DFT results

HISS run on cubic Y2O3, Hf incorporated on the Y sublattice, on the Y site with 6 O neighbours at a mean 2.28 Å, net spin 0 μB at charge +1 and 1 μB at charge 0, in a metastable form at charge +1 finished: total mass-weighted distortion ΔQ (+1/0) = 2.83 amu^½ Å, ΔR_max between charge states +1 and 0 = 0.14 Å
HSE run on oxygen interstitial close to the amorphous HfO2/amorphous In3GaZn2O8 interface, 5.1 Å into the amorphous HfO2 from interface 1, bonded to 2 Hf + 1 O at charge 0, bonded to 3 Hf at charge -2 (remark: one site in one model; this method missed its lab check; includes rebonding) finished: mass-weighted distortion ΔQ (0/-2) = 12.3 amu^½ Å